DFT results

* one Nb atom on substrate-free monolayer 1H-WSe2 with a W-centred vacancy complex that includes all six Se neighbours, three from each face, adatom at its binding site: r²SCAN+rVV10 atoms-in-molecules (AIM) charge on Nb 1.25 e, Hirshfeld moment on Nb 0.02 μB, total spin moment of the cell 1 μB, shortest niobium–selenium distance 2.66 Å, shortest niobium–tungsten distance 3.00 Å
* near-interface Si-O bond in HfO2/SiO2 on Si(110), 1.0 Å into the amorphous SiO2 from interface 1, the upper (110) face of Si against SiO2, total charge 0, reaction: among the atoms of Si-O + H2O, a step that breaks O-H and forms O-H, O-Hf and Si-O: r²SCAN + transition-state theory with a kT/h prefactor (remark: one path at one site in one model; a more direct path may be much lower; may include a change elsewhere in the stack; not checked against measurements) common logarithm of the forward rate coefficient in s⁻¹, with zero-point correction, at 125 °C 5.5, common logarithm of the forward rate coefficient in s⁻¹, with zero-point correction, at 400 °C 8.8, log10(k_rev/s⁻¹) with zero-point energy correction at 125 °C 10.0, log10(k_rev/s⁻¹) with zero-point energy correction at 400 °C 11.4
* ferroelectric Pca2_1 Hf0.5Zr0.5O2(001) film sandwiched between Mo(110) electrodes under short-circuit conditions, 8 cation planes thick, ordered alloy, bcc Mo strained to the oxide's in-plane lattice, abrupt single-domain model, P relative to fluorite (cubic), polarization up, one extra O atom between cation planes 7 and 8 from the bottom, 79 Å² per O, neutral, plane index counted from the interface the polarization points away from: r²SCAN+rVV10 (remark: not checked against measurements; the defect may be spread over several sites) PDOS of cation plane 1 at the Fermi level 0.093 per eV per cation, PDOS of cation plane 2 at the Fermi level 0.0049 per eV per cation, PDOS of cation plane 3 at the Fermi level 0.00027 per eV per cation, PDOS of cation plane 4 at the Fermi level 2.3e-05 per eV per cation, PDOS of cation plane 5 at the Fermi level 5e-05 per eV per cation, PDOS of cation plane 6 at the Fermi level 0.00067 per eV per cation
* beta-N4Si3 (space group P6_3/m, No. 176), silicon on the nitrogen site adjacent to a magnesium atom occupying a silicon lattice site, nitrogen site having 3 silicon neighbours, mean distance 1.74 Å, excess of spin-up over spin-down worth 1 μB at charge -2 and 0 μB at charge -3: HISS (remark: the pair isn't bound at some charges; this method missed its lab check) (3−/2−) triple acceptor level above the valence band 4.91 eV, (3−/2−) triple acceptor level below the conduction band 1.71 eV
* (101) surface of α-cristobalite SiO2 with a single-silanol density of 4.9 nm⁻², N atom (in a molecule with no bond to the surface; bonded to 2 H and N; accepting an H bond from O, donating an H bond to O) of intact adsorbed Me2NNH2, 0.61 nm⁻² coverage: PBEsol ΔSCF on r²SCAN+rVV10 geometries (remark: not checked against measurements) core-level N 1s binding-energy shift (relative to N bonded to 2 H and N in gaseous Me2NNH2) 0.82 eV
* H-terminated Ge(100)-(2×1) (one H per dimer atom), etch step (*Ge)Ge(OH)3 + H2O(g) + NH3(g) → *GeH + Ge(OH)4(g) + NH3(g) (H2O breaking the last Ge-Ge back bond, with NH3 as the proton's relay; once the site has reacted with 2 H2O), 1.28 nm² surface cell: RPBE//r²SCAN+rVV10 (remark: r2SCAN+rVV10 missed its lab check on barriers) forward barrier from the adsorbed state 1.11 eV, E(TS) − E(separated reactants) 0.65 eV, overall reaction barrier, taken as the greatest climb from any state to a later one on the energy profile including desorption 1.11 eV
* hydroxylated α-Al2O3(0001) surface with 15.3 bridging OH groups per nm², band of the bend of OH bonded to two Al (mixed with the bend of OH bonded to two Al and Mo; the 4th highest in wavenumber of 7 such; one mode per cell) at the reacting site before the step O-H* + (O)2MoF4* → (O)3MoF3* + HF (earlier: MoF6 binds at O-H and loses F as HF, then the grafted group loses F as HF to another O-H), cell area 1.4 nm²: PBEsol (remark: such values missed their lab check in r2SCAN+rVV10) ω_harm 848 cm^-1
* Al3Ru2 (space group I4/mmm, No. 139), free-standing (101) nanofilm (thickness 1.26 nm), atomic layers: 21, termination: Al on both faces, as-cut spacing to next Al layer: 0.58 Å, temperature: 300 K, transport direction: [010], projection: atomic spheres: r2SCAN G_layer/G_total (ballistic, layer 7 from the top, Al) 1.0 %, G_layer/G_total (ballistic, layer 8 from the top, Ru) 9.7 %, G_layer/G_total (ballistic, layer 9 from the top, Ru) 8.3 %, G_layer/G_total (ballistic, layer 10 from the top, Al) 1.0 %, G_layer/G_total (ballistic, layer 11 from the top, Al) 0.5 %
* TiSi2 (space group Fddd), free-standing 1.24 nm thick (111) film, with a the shortest axis and c the longest, 20 atomic layers, both faces Si-terminated and cut 0.28 Å above the next Si layer, with 4.4 N atoms/nm² adsorbed in an ordered layer on the top face, 300 K, current along [1-10], by projection on atomic spheres: r2SCAN ballistic conductance projected onto the N adsorbate, normalized to the total 2.9 %, G_layer/G_total (ballistic, layer 1 from the top, Si) 1.8 %, G_layer/G_total (ballistic, layer 2 from the top, Si) 2.3 %, G_layer/G_total (ballistic, layer 3 from the top, Si) 1.5 %, G_layer/G_total (ballistic, layer 4 from the top, Ti) 10.5 %, G_layer/G_total (ballistic, layer 5 from the top, Ti) 14.6 %
* Hf0.5Zr0.5O2 (polar orthorhombic Pca2₁) doped with Sr on 6.25% of the cation sublattice and charge-balanced by vacancies on 3.12% of O sites, uniform switching with polar-spacer interchange, (111) film, ε_biax = +2%, one quasirandom Hf15Zr15Sr2O62 cell: HSE06 on r²SCAN+rVV10 geometries calculated bandgap energy (at the transition state) 5.4 eV
* AlAs (space group F-43m, No. 216), fully relaxed (111)[-1-12] shear deformation: PBEsol true stress in shear at 1.4% strain 0.46 GPa, true stress in shear at 3.5% strain 1.18 GPa, true stress in shear at 7% strain 2.49 GPa, true stress in shear at 10.5% strain 3.88 GPa, true stress in shear at 14% strain 5.34 GPa, true stress in shear at 17.5% strain 6.79 GPa
* amorphous multicomponent oxide with In, Ga and Zn cations in a mole ratio of 1:4:1, O atom (bonded to 3 Ga and 1 Zn; 3.50 Å from the defect) at interstitial H (charge +1; as a hydroxyl; nearest metals Zn at 2.5 Å, Ga at 2.5 Å, Ga at 2.6 Å, Zn at 2.6 Å and Ga at 2.7 Å): r2SCAN (remark: not checked against measurements; a learned potential made the glass; without the cell's charged background, about 0.2 eV higher per unit of positive charge; with the core hole its sign may differ) O 1s binding energy shift in the initial-state approximation, relative to the O mean in the pristine film 0.25 eV, defect-induced initial-state shift in the O 1s binding energy of the same atom 0.10 eV
* amorphous multicomponent oxide with In, Ga and Zn cations in a mole ratio of 3:2:1, Zn atom (bonded to 4 O; to 5 O without the defect; 2.47 Å from the defect) at an O vacancy (charge +2; the missing O was bonded to 1 Ga and 3 Zn; nearest metals Zn at 2.4 Å, Zn at 2.5 Å, Zn at 2.6 Å, Ga at 2.7 Å and In at 3.1 Å): HSE06 on r²SCAN geometries (remark: such values missed their lab check; a learned potential made the glass) zinc-67 quadrupolar coupling C_Q 28.6 MHz
* monoclinic HfO2 (space group P21/c), La on Hf's site next to Y on Hf's site, charge -1, spin 1/2, about C1 symmetry, nucleus: Hf with 7 O at 2.01 to 2.33 Å, 2.06 Å from the atom with the most spin: HSE06 (remark: this charge is never the stable one) N↑ − N↓ in the atom's Voronoi cell -0.015 electrons, local s-channel spin population (PAW-sphere projection) -0.001 electrons, d contribution to the site's PAW-sphere spin magnetisation -0.015 electrons
* Ta in place of one Co atom 1.9 Å below the Co/Si-terminated CoSi2(110) surface, Ta relaxes off the site: BEEF-vdW on rescaled rev-vdW-DF2 geometries (remark: the same calculation in rev-vdW-DF2 missed its lab check on pure metals; metastable, as the impurity lies lower away from the site) E_f(Ta_Co) vs. solid Ta and FM bulk Co 1.76 eV
* NiSi2, loosely packed step along the [11-2] direction on the (111) facet, fluorite-type, no reconstruction, one-trilayer-high step from the (597) vicinal surface, 13.3 Å wide terraces with full Si-Ni-Si termination, edge termination ranked third in stability by PBEsol at the midpoint of the chemical potential range, minimum coordination number 4 (on Ni), Si-deficient by 1 atom per period with respect to the crystal and its terraces: LDA on rescaled PBEsol geometries (remark: rough, as it depends on the slab's thickness; such dipoles came out smaller than the few measured ones) electric dipole moment of one repeat length of step (positive for work function change ΔΦ < 0) -0.101 D
* rutile O2Sn, technetium atom occupying a tin lattice site, minimum-energy configuration at every charge state: DD-r²SCAN (remark: not checked against measurements) (0/+) donor level above the valence band 1.85 eV, linear pressure coefficient of ε(+1/0) − E_VBM 14 meV/GPa, pressure dependence of the (+1/0) level depth below EC, d(EC − ET)/dP 40 meV/GPa
* near-interface Ga vacancy, HfO2 on (0001) GaN, GaN side of interface 1, the Ga-face (0001) of GaN facing HfO2, 6.1 Å in, 4 N neighbours: HISS (remark: one site in one model; the same calculation in HSE06 missed its lab check) thermodynamic charge transition level ε(0/-1) referenced to the GaN valence band maximum 1.80 eV
* a-Al2O3-coated a-InGaZn4O7, Zn atom (bonded to 3 O at 1.93 to 2.10 Å and 1 N at 2.04 Å; bonded to the added N; 5.4 Å into the amorphous InGaZn4O7 from the interface) at N on O's site with added H (charge 0; 6.8 Å into the amorphous InGaZn4O7 from the interface) in a stack: r²SCAN ΔSCF on HSE06 geometries (remark: atoms' shifts narrowly missed their lab check; one small model of the interface; includes a wider rearrangement of the stack) Zn 2p core-level shift with respect to the mean binding energy in the interior of a-InGaZn4O7 without the defect 0.19 eV
* Br-terminated Si(100)-(2×1) (one Br per dimer atom), recoil ejection of SiBr from the surface, one run with SiBr recoiling as a unit at an initial 17.36 eV along the outward normal, bound to the surface by 3 Si–Si bonds, its Si starting 2.10 Å below the uppermost atom, 1.18 nm² supercell at 0 K: r²SCAN molecular dynamics atomic-sphere magnetic moment of the SiBr group at t = 77.09 fs 0.22 μB, atomic-sphere magnetic moment of the SiBr group at t = 90.5 fs 0.23 μB, atomic-sphere magnetic moment of the SiBr group at t = 103.54 fs 0.27 μB
* H at an interstitial site in amorphous In-Ga-Mg oxide (In:Ga:Mg = 1:1:1 at. ratio), model 6 (154 atoms/cell), Fermi level at EC, reservoir ½H2: HISS (remark: a learned potential made the glass; not checked against measurements; includes a lasting rearrangement of the glass) lowest formation energy over all sites for a hydroxyl next to two trapped electrons at charge -1 -1.18 eV
* Co (space group P63/mmc), cleavage on the (01-12) plane, cut between atomic planes 0.97 Å apart: PBEsol decohesion energy without relaxation at a separation of 1.4 Å beyond the equilibrium interplanar spacing 4.183 J/m², decohesion energy without relaxation at a separation of 1.9 Å beyond the equilibrium interplanar spacing 5.100 J/m², decohesion energy without relaxation at a separation of 2.6 Å beyond the equilibrium interplanar spacing 5.763 J/m², decohesion energy without relaxation at a separation of 3.6 Å beyond the equilibrium interplanar spacing 6.082 J/m², ideal work of separation (rigid, fully separated) 6.156 J/m²
* Br-covered InP(110) at a coverage of 5.4 Br atoms/nm², starting from the clean surface, removal of one surface atom as PBr3(g), 1.47 nm² surface cell: RPBE//r²SCAN+rVV10 (remark: not checked against measurements; a rebuilt layer, which a real surface needn't reach; an upper bound) ΔE_rem (minimum over sites found, any ligands supplied by the surface) 2.61 eV
* AlNTi2 (space group P6_3/mmc, No. 194), fluorine trapped by the nitrogen vacancy, F coordinated by 6 Ti, vacancy formation energy included, F from HF releasing H2, removed N referenced to elemental N: PBEsol on rescaled r²SCAN geometries (remark: not checked against measurements) dissolution energy neglecting zero-point vibrations 4.41 eV, heat of solution with the ZPE correction calculated in r2SCAN 4.35 eV